Calculated properties

Compound; Symmetry; Case; Theory; Remark; Result
HfZr2SiC4; #156; -; PBEsol; -; enthalpy of formation -0.09 eV/atom
ZnInSiN3; Cc; -; LDA; -; cell volume per atom 11.5 A^3/atom
Sr3Ga3Si2SbO14; #150; Pb_{Ga}, 1 in 6; r2SCAN; -; energy of substitution 4.36 eV
Y4Zn3In; #166; Hg_{In}, 1 in 4; r2SCAN+SOC; doubtful: it includes the strain energy of another functional's geometry; energy of substitution -0.09 eV
Sr2MgAg; #225; Cd_{Mg}, 1 in 8; r2SCAN; -; energy of substitution -0.77 eV
CsMgBr3; P63/mmc; neutral Br interstitial, 30-atom cell; HSE06; -; "computed largest gap near EF 2.836 eV; computed ε(lowest unoccupied) − ε(highest occupied) 1.684 eV; total spin magnetic moment of the cell 1 Bohr magnetons; maximum spin magnetic moment on a single atom 0.378 Bohr magnetons"
(10-10)-oriented Au5Cu surface; #189; 8.5 Å film; optB88-vdW; doubtful: it includes the strain energy of another functional's geometry; γ_surf 1.22 J m-2
Hf2ZrRh; #123; Hf_{Rh}^0, 32-atom cell; BEEF-vdW; -; average DOS within approximately ±0.4 eV of the Fermi level 1.082 states/eV per atom